Task: estimate the r²SCAN result for TaNiRhPd (Pmmm, No. 47).
Answer: density of electronic states at ε$_{F}$ 0.14 per eV per atom

Task: estimate the r2SCAN+U result for Na$_{3}$Fe$_{5}$O$_{9}$ (C2/c, No. 15).
Answer: calculated energy band gap 2.63 eV